tetragonal Ti3FeIr2 (#123), Mg_Ti (13-fold site), 8.33% Mg
functional: DFT-PBEsol
density of states within about 0.4 eV of the Fermi level: 0.730 states/eV per atom

Ti4AgCu3Al4 (Amm2)
functional: MGGAC
density of states within about 0.4 eV of the Fermi level: 0.528 states/eV per atom
spin polarisation near the Fermi level: -3.79 %
largest spin moment on one atom: 1.082 μB

WPt9Cu2 (P4/mmm), neutral Pt vacancy (site 1 of 4), 48-atom cell
functional: BEEF-vdW
density of states within about 0.4 eV of the Fermi level: 0.916 states/eV per atom

YAgIn5 (P4/mmm), Cu substituting for Ag, 1 in 4
functional: DFT-HSE06
density of states within about 0.4 eV of the Fermi level: 0.360 states/eV per atom